First-principles data

Compound	Space group	System	Functional	Remark	Total magnetization of the cell [μ_B]	Maximum atom-resolved spin moment [μ_B]
CaTi2O4-type magnesium chromite	-	S$_{\mathrm{O}}$ center (next to 3 Cr and 2 Mg), site fraction 1/24	WC	not the ground state	36	2.788
Rb$_4$RhO$_5$	I4, no. 79	N$_{\mathrm{O}}$ center (site 1 of 2), site fraction 1/15	N12	-	6	1.251
Cd$_3$Zn$_4$O$_7$	Cm, no. 8	Cu$_{\mathrm{Zn}}$ center (site 3 of 4), site fraction 1/12	r2SCAN+rVV10	-	1.08	0.661
21R-silicon carbide	R3m, no. 160	S$_{\mathrm{C}}$ center (site 6 of 7), 4.76% S doping	PBEsol+D3(BJ)	doubtful: the cell isn't fully relaxed	0.250	0.016
magnesium dititanate (MgTi$_2$O$_5$)	C2/c, no. 15	Sc$_{\mathrm{Ti}}$ center, site fraction 1/12	DFT (PBEsol)	doubtful: the moment doesn't fit the electron count, so bands are partly filled on this k-mesh	0.768	0.244
Rb2LiLuCl6	Fm-3m	neutral Lu vacancy, 40-atom cell	PBEsol+D3	-	1	0.234
MnHfF$_6$	Fm-3m, no. 225	neutral Mn$_{\mathrm{Hf}}$ center, simulation box of 32 atoms	DFT-LDA	-	23	4.451
Rb$_2$ThPbS$_4$	P2/m, no. 10	Br$_{\mathrm{S}}$ center (next to 1 Pb, 3 Rb and 2 Th), 12.5% Br doping	r2SCAN+rVV10	-	1	0.200
Rb2LiFeF6	Fm-3m	Sn substituting for Fe, 1 in 4	r2SCAN meta-GGA	-	14	4.102
LiNbO3-type ZnGeO3	R3c	As substituting for Ge, 1 in 8	r2SCAN meta-GGA	-	0.926	0.193
chromium sulfide chloride (CrSCl)	Pmmn, no. 59	neutral S$_{\mathrm{i}}$ center, simulation box of 24 atoms	rVV10	-	24	2.796
HgZn7S7Te	Pm	neutral Zn vacancy (site 1 of 7), 32-atom cell	r2SCAN+D3(BJ)	doubtful: the moment doesn't fit the electron count, so bands are partly filled on this k-mesh	1.05	0.183
HfSn$_3$O$_8$	Cm, no. 8	In$_{\mathrm{Sn}}$ center (site 1 of 3), site fraction 1/9	r2SCAN meta-GGA	-	1	0.539
CdZn$_3$Se$_3$Te	R3m, no. 160	neutral Zn$_{\mathrm{Te}}$ center, simulation box of 32 atoms	r2SCAN meta-GGA	-	2	0.236
K2H2VOF5	C2/c	Pb substituting for V, 1 in 4	WC	-	5	1.533
C$_3$N	Cmmm, no. 65	S$_{\mathrm{N}}$ center, 25% S doping	r2SCAN meta-GGA	-	0.988	0.436